First-principles data

| Formula | Symmetry | Case | Functional | Remark | Step dipole moment per period (positive if it lowers the work function) [D] |
|---|---|---|---|---|---|
| Co | Fm3̄m | densely packed step exposing a triangular microfacet (step B) on the (111) facet, vicinal model: unreconstructed (553), single-height steps, terrace width = 9.2 Å | r2SCAN+rVV10 on rescaled PBEsol geometries | such dipoles came out smaller than the few measured ones | 0.215 |
| Pt | Fm3̄m | type A step (close-packed edge, {100}-type riser) between (111) terraces, vicinal model: unreconstructed (335), single-height steps, terrace width = 8.8 Å | LDA on rescaled PBEsol geometries | such dipoles came out smaller than the few measured ones | 0.075 |
| tungsten silicide (WSi₂) | - | surface step with line direction [33̄1] on the (110) plane, C11b structure, unreconstructed, monolayer step, from the vicinal (5 4 3̄) surface with 10.2 Å terraces | DFT (PBEsol) | rough, as it depends on the slab's thickness; such dipoles came out smaller than the few measured ones | 0.021 |
| titanium nitride (TiN) | Fm3̄m | open step (edge ∥ [112̄]) on the (111) surface (N termination), unreconstructed, step height one layer, (243) vicinal with 8.9 Å terraces, runner-up edge termination by PBEsol energy (chemical potentials midway between pure-element limits), minimum-coordination atom N with 2 neighbours, stoichiometric step | RPBE on rescaled PBEsol geometries | such dipoles came out smaller than the few measured ones | 0.745 |
| W | Im3̄m | surface step with line direction [1̄11] on the (211) plane, vicinal model: unreconstructed (523), single-height steps, terrace width = 11.2 Å | r2SCAN+rVV10 on rescaled PBEsol geometries | rough, as it depends on the slab's thickness; such dipoles came out smaller than the few measured ones | -0.031 |